A Zn atom (bonded to 4 O; 3.48 Å from the defect) at an O vacancy holding one H (charge -1; as H on metal; the missing O was bonded to 1 In, 1 Ga and 2 Zn; nearest metals Zn at 1.6 Å, Zn at 1.9 Å, Ga at 2.2 Å, In at 2.6 Å and Ga at 3.0 Å) in non-crystalline InGaZnO₄ formed by cooling at 3 kelvin per picosecond was studied in r²SCAN (remark: such values missed their lab check; a learned potential made the glass; metals trap two of the electrons, and in HSE06 such forms are almost never as stable as charge +1), where its C_Q (e²qQ/h) of ⁶⁷Zn equals 24.0 MHz and its EFG asymmetry parameter η equals 0.15.

A Zn atom (bonded to 4 O; 3.75 Å from the defect) at an O vacancy holding one H (charge +1; as H on metal; the missing O was bonded to 2 Ga and 2 Zn; nearest metals Ga at 1.8 Å, Zn at 2.0 Å, Ga at 2.5 Å, Zn at 2.7 Å and Zn at 2.9 Å) in gallium zinc oxide (amorphous, 1 Ga per 1 Zn) was studied in HSE06 on r2SCAN geometries (remark: such values missed their lab check; a learned potential made the glass), where its C_Q (e²qQ/h) of ⁶⁷Zn equals -21.9 MHz.

A Zn atom (bonded to 4 O; to 5 O without the defect; 2.18 Å from the defect) at an O vacancy holding one H (charge -1; as H on metal; the missing O was bonded to 1 In, 1 Ga and 2 Zn; nearest metals In at 1.7 Å, In at 2.1 Å, Zn at 2.2 Å, Ga at 2.7 Å and Zn at 3.2 Å) in amorphous In-Ga-Zn oxide (In:Ga:Zn = 1:1:2) was studied in LAK on r2SCAN geometries (remark: such values missed their lab check; a learned potential made the glass; metals trap two of the electrons, and in HSE06 such forms are almost never as stable as charge +1; includes a lasting rearrangement of the glass), where its C_Q (e²qQ/h) of ⁶⁷Zn equals 43.6 MHz.

Within LAK on r2SCAN geometries, a Zn atom (bonded to 4 O at 1.92 to 2.04 Å) in amorphous In-Ga-Zn oxide (In:Ga:Zn = 4:1:1) (defect-free, quenched sample 4) (remark: such values missed their lab check; a learned potential made the glass) is found to have a C_Q (e²qQ/h) of ⁶⁷Zn of 24.4 MHz.

A Zn atom (bonded to 4 O and 1 H; to 4 O without the defect; 1.79 Å from the defect) at an O vacancy holding one H (charge -1; as H on metal; the missing O was bonded to 1 In and 3 Zn; nearest metals Ga at 1.5 Å, In at 1.8 Å, Zn at 2.5 Å, Zn at 2.6 Å and Zn at 3.3 Å) in non-crystalline In–Ga–Zn oxide with [In]:[Ga]:[Zn] = 1:1:4 was studied in LAK on r2SCAN geometries (remark: such values missed their lab check; a learned potential made the glass; metals trap two of the electrons, and in HSE06 such forms are almost never as stable as charge +1), where its C_Q (e²qQ/h) of ⁶⁷Zn equals 13.7 MHz.

A Zn atom (bonded to 4 O; 2.55 Å from the defect) at interstitial H (charge +1; as a hydroxyl; nearest metals Zn at 2.5 Å, In at 2.7 Å, In at 2.8 Å, In at 3.2 Å and In at 3.2 Å) in non-crystalline In–Ga–Zn oxide with [In]:[Ga]:[Zn] = 2:1:1 was studied in HSE06 on r2SCAN geometries (remark: such values missed their lab check; a learned potential made the glass), where its C_Q (e²qQ/h) of ⁶⁷Zn equals 20.8 MHz.

A Zn atom (neighbours O at 1.84, 1.91 and 1.95 Å; nearest metal Zn at 2.90 Å; 2.45 Å from the defect) at an O vacancy (charge +2; the missing O was bonded to 1 In, 1 Ga and 1 Zn; nearest metals Ga at 2.3 Å, Zn at 2.4 Å, In at 2.5 Å, Ga at 2.7 Å and Zn at 3.2 Å) in non-crystalline In–Ga–Zn oxide with [In]:[Ga]:[Zn] = 1:3:6 was studied in HSE06 on r2SCAN geometries (remark: such values missed their lab check; a learned potential made the glass), where its C_Q (e²qQ/h) of ⁶⁷Zn equals 48.9 MHz and its EFG asymmetry parameter η equals 0.67.

Within LAK on r2SCAN geometries, a Zn atom (bonded to 4 O; 3.59 Å from the defect) at an O vacancy holding one H (charge +1; as H on metal; the missing O was bonded to 3 In and 1 Zn; nearest metals In at 1.9 Å, Zn at 2.0 Å, In at 2.5 Å, In at 3.1 Å and Zn at 3.5 Å) in non-crystalline In–Ga–Zn oxide with [In]:[Ga]:[Zn] = 4:2:3 (remark: such values missed their lab check; a learned potential made the glass) is found to have a C_Q (e²qQ/h) of ⁶⁷Zn of -15.3 MHz.

A Zn atom (bonded to 4 O; 3.52 Å from the defect) at interstitial H (charge -1; as H on metal; nearest metals Zn at 1.7 Å, Zn at 2.0 Å, Zn at 2.2 Å, Zn at 3.0 Å and Ga at 3.2 Å) in gallium zinc oxide (amorphous, 1 Ga per 5 Zn) was studied in r²SCAN (remark: such values missed their lab check; a learned potential made the glass; usually not the lowest form at this charge), where its C_Q (e²qQ/h) of ⁶⁷Zn equals -11.5 MHz and its EFG asymmetry parameter η equals 0.84.

Within HSE06 on r2SCAN geometries, a Zn atom (bonded to 4 O; 3.77 Å from the defect) at an O vacancy (charge 0; the missing O was bonded to 1 In, 1 Ga and 1 Zn; nearest metals Ga at 1.6 Å, Zn at 1.8 Å, In at 2.0 Å, Zn at 3.4 Å and Ga at 3.5 Å) in non-crystalline In–Ga–Zn oxide with [In]:[Ga]:[Zn] = 1:2:1 (remark: such values missed their lab check; a learned potential made the glass) is found to have a C_Q (e²qQ/h) of ⁶⁷Zn of 20.0 MHz.

A Zn atom (bonded to 4 O at 1.95 to 2.04 Å) in non-crystalline In–Ga–Zn oxide with [In]:[Ga]:[Zn] = 3:1:1 (pristine structure from quench run 4) was studied in LAK on r2SCAN geometries (remark: such values missed their lab check; a learned potential made the glass), where its C_Q (e²qQ/h) of ⁶⁷Zn equals -14.5 MHz.

A Zn atom (bonded to 4 O; 3.43 Å from the defect) (the higher in coupling of 2 such) at an O vacancy holding two H (charge 0; as two H on metals; the missing O was bonded to 3 In; nearest metals In at 2.0 Å, In at 2.3 Å, In at 2.8 Å, Zn at 3.5 Å and Zn at 3.6 Å) in indium zinc oxide (amorphous, 1 In per 5 Zn) was studied in HSE06 on r2SCAN geometries (remark: such values missed their lab check; a learned potential made the glass), where its C_Q (e²qQ/h) of ⁶⁷Zn equals 33.8 MHz.

Within r²SCAN, a Zn atom (bonded to 4 O at 1.94 to 2.05 Å) in non-crystalline In–Ga–Zn oxide with [In]:[Ga]:[Zn] = 2:1:2 (pristine structure from quench run 4) (remark: such values missed their lab check; a learned potential made the glass) is found to have a C_Q (e²qQ/h) of ⁶⁷Zn of 14.3 MHz and an EFG asymmetry parameter η of 0.79.

A Zn atom (bonded to 4 O; 3.18 Å from the defect) at interstitial H (charge -1; as a hydroxyl; nearest metals Zn at 2.4 Å, In at 2.5 Å, Zn at 2.6 Å, In at 2.6 Å and Zn at 2.8 Å) in indium zinc oxide (amorphous, 1 In per 3 Zn) was studied in r²SCAN (remark: such values missed their lab check; a learned potential made the glass; metals trap two of the electrons, and in HSE06 such forms are almost never as stable as charge +1; includes a lasting rearrangement of the glass), where its C_Q (e²qQ/h) of ⁶⁷Zn equals 9.9 MHz and its EFG asymmetry parameter η equals 0.57.

Within HSE06 on r2SCAN geometries, a Zn atom (neighbours O at 1.85, 1.87 and 1.97 Å; nearest metal Zn at 2.98 Å; 2.33 Å from the defect) at an O vacancy (charge +2; the missing O was bonded to 2 In and 2 Zn; nearest metals Zn at 2.3 Å, In at 2.5 Å, In at 2.7 Å, Zn at 3.1 Å and Zn at 3.2 Å) in indium zinc oxide (amorphous, 1 In per 1 Zn) (remark: such values missed their lab check; a learned potential made the glass) is found to have a C_Q (e²qQ/h) of ⁶⁷Zn of 54.9 MHz and an EFG asymmetry parameter η of 0.55.

A Zn atom (bonded to 5 O at 1.90 to 2.43 Å) in non-crystalline In–Ga–Zn oxide with [In]:[Ga]:[Zn] = 3:1:2 (pristine structure from quench run 3) was studied in r²SCAN (remark: such values missed their lab check; a learned potential made the glass), where its C_Q (e²qQ/h) of ⁶⁷Zn equals -17.6 MHz and its EFG asymmetry parameter η equals 0.28.

A Zn atom (bonded to 4 O; 3.76 Å from the defect) at an O vacancy (charge 0; the missing O was bonded to 1 In and 2 Ga; nearest metals Ga at 1.5 Å, Ga at 1.6 Å, In at 2.7 Å, Zn at 3.3 Å and In at 3.5 Å) in non-crystalline In–Ga–Zn oxide with [In]:[Ga]:[Zn] = 1:3:2 was studied in LAK on r2SCAN geometries (remark: such values missed their lab check; a learned potential made the glass), where its C_Q (e²qQ/h) of ⁶⁷Zn equals -29.2 MHz.

Within HSE06 on r2SCAN geometries, a Zn atom (bonded to 4 O; 2.66 Å from the defect) at interstitial H (charge -1; as a hydroxyl; nearest metals In at 2.6 Å, Zn at 2.7 Å, In at 2.7 Å, In at 2.7 Å and Zn at 2.8 Å) in indium zinc oxide (amorphous, 2 In per 1 Zn) (remark: such values missed their lab check; a learned potential made the glass; it may ionize in a larger cell; metals trap two of the electrons, and in HSE06 such forms are almost never as stable as charge +1) is found to have a C_Q (e²qQ/h) of ⁶⁷Zn of 32.0 MHz.

Within HSE06 on r2SCAN geometries, a Zn atom (bonded to 4 O; 2.94 Å from the defect) at an O vacancy holding one H (charge +1; as H on metal; the missing O was bonded to 1 In and 3 Zn; nearest metals Zn at 1.6 Å, Zn at 2.3 Å, In at 2.3 Å, Zn at 2.9 Å and Zn at 3.6 Å) in indium zinc oxide (amorphous, 1 In per 2 Zn) (remark: such values missed their lab check; a learned potential made the glass; includes a lasting rearrangement of the glass) is found to have a C_Q (e²qQ/h) of ⁶⁷Zn of -31.8 MHz.